First-principles data

Task: estimate the r2SCAN meta-GGA result for L12 Pt3Fe (Pm-3m).
Answer: net magnetic moment 1.18 μB/atom
In the lab, Pt3Fe (disordered fcc, Fm-3m) shows a saturation moment per atom of 1 μB (disordered by cold working, low temperature).

Task: estimate the GGA-PBEsol result for MnNaP (P4/nmm).
Answer: net magnetic moment 0.42 μB/atom

Task: estimate the PBE+U result for KMn3TaO9 (Pmn21).
Answer: net magnetic moment 0.64 μB/atom

Task: estimate the r2SCAN meta-GGA result for Os₂LiK₂O₆ (R-3).
Answer: net magnetic moment 0.10 μB/atom

Task: estimate the LAK result for Ru₂SrBaO₆ (Imm2).
Answer: net magnetic moment 0.40 μB/atom

Task: estimate the GGA-PBE result for Ni₃CoO₄ (Cmmm) (+3% uniaxial strain along [001]).
Answer: net magnetic moment 1.06 μB/atom

Q: What does GGA-PBEsol give for a two-dimensional structure of Mn₂P₂S₃Te₃?
A: The net magnetic moment is 0.86 μB/atom.

Task: estimate the GGA-PBE result for τ-Al₃Co₂₀B₆.
Answer: net magnetic moment 0.62 μB/atom
In the lab, it shows a saturation moment per atom of 0.41 μB (Cr23C6 type).

Q: What does LAK give for Mn₂SSe (P-6m2) (+2% uniaxial strain along [1-100], other dimensions held)?
A: The net magnetic moment is 0.00 μB/atom.

Task: estimate the PBEsol+U result for CrWO₆ (P4/mmm) (-3% biaxial strain in the (001) plane, other dimensions held).
Answer: net magnetic moment 0.02 μB/atom

Task: estimate the GGA-PBEsol result for barium manganite (P6₃mc) (spins alternating (10-10) planes).
Answer: net magnetic moment 0.00 μB/atom

Q: What does PBE+rVV10L+U give for MnCdTe₂ (Cmmm) (+1% biaxial strain in the (100) plane)?
A: The net magnetic moment is 0.00 μB/atom.

Task: estimate the HSE06 hybrid DFT result for a two-dimensional structure of NiClI (-1.2% biaxial strain in its plane) (remark: doubtful).
Answer: net magnetic moment 0.67 μB/atom

Task: estimate the WC result for AlNiCo (P3m1).
Answer: net magnetic moment 0.39 μB/atom

Task: estimate the GGA-PBE result for Mn₂PI (P-6m2) (remark: not the ground state).
Answer: net magnetic moment 1.92 μB/atom

Task: estimate the GGA-PBEsol result for FeAl (Pm-3m) (+2% uniaxial strain along [001]).
Answer: net magnetic moment 0.35 μB/atom